Simulation summary

Task: estimate the r²SCAN result for luzonite Ga0.75Al0.25As (P-43m).
Answer: electron Frohlich coupling 0.081, electron polaron binding 3.0 meV, electron polaron mass 0.081 m_e, hole Frohlich coupling 0.188, hole polaron binding 7.0 meV and hole polaron mass 0.45 m_e

Q: What does r²SCAN give for LiEu2(CN2)Br3 (Fd-3m)?
A: The rms displacement along one axis at 0 K (Li) is 0.114 Å, the rms displacement along one axis at 0 K (Eu) is 0.041 Å, the rms displacement along one axis at 0 K (C) is 0.058 Å, the rms displacement along one axis at 0 K (N) is 0.063 Å and the rms displacement along one axis at 0 K (Br) is 0.053 Å.